Simulation summary

Formula	Space group	Theory	Result
Cs3TaSeTe3	R3m	DFT-HSE06	theoretical smallest valence-to-conduction band gap at the same k-point 2.374 eV
K$_7$Ag$_5$Sb$_4$O$_{16}$	P2, No. 3	SevenNet-l3i5 (machine-learned potential)	mean atomic volume 16.3 Å³/atom